Computed values

Crystal & Space group & Theory & Result \\
\hline
orthorhombic CrNi5Pt6 & Immm & r2SCAN meta-GGA & electric field gradient (EFG) Vzz at chromium nuclei -0.51 ×10²¹ V/m²; absolute value of eQV_zz/h at the chromium nucleus 1.86 MHz; highest pure quadrupole resonance frequency of chromium 0.934 MHz \\
Ni8Ir & I4/mmm & r2SCAN meta-GGA & electric field gradient (EFG) Vzz at iridium nuclei -0.67 ×10²¹ V/m²; Ir-site field-gradient asymmetry parameter 0.00; absolute value of eQV_zz/h at the iridium nucleus 13.1 MHz; highest pure quadrupole resonance frequency of iridium 6.57 MHz \\
orthorhombic MgPtZn2 & Pmmn & r2SCAN meta-GGA & electric field gradient (EFG) Vzz at platinum nuclei 5.41 ×10²¹ V/m²; Pt-site field-gradient asymmetry parameter 0.97 \\
tetragonal Y3Ru2Pt & P4/mmm & r2SCAN meta-GGA & electric field gradient (EFG) Vzz at platinum nuclei -16.4 ×10²¹ V/m²; Pt-site field-gradient asymmetry parameter 0.00 \\